Computed values

Within r2SCAN, Pr4CuO7 (space group C2/m, no. 12) is found to have a net magnetic moment excluding 4f moments of 0.00 μB per formula unit.